We ran MS2 on cubic RbPbI3 (Pm-3m) and found that its cell volume per atom is 49.9 Å³/atom. We ran MACE-MPA-0 (machine-learned potential) on Zn<sub>2</sub>STe (R3m) (+2.25% axial strain in the [0001] direction) and found that its strain energy E<sub>s</sub> is 3.402 meV/atom and its σ (uniaxial, tension positive) is 1.956 GPa. When ReMo<sub>2</sub>WS<sub>8</sub> (Pmm2) is calculated with DFT (r2SCAN) (remark: doubtful: it includes the strain energy of another functional's geometry), the enthalpy of formation is -0.83 eV atom⁻¹. We ran PET-OMat-S (machine-learned potential) on SnMgAu<sub>2</sub>Y<sub>2</sub> (P3m1) and found that its bulk modulus K is 64 GPa.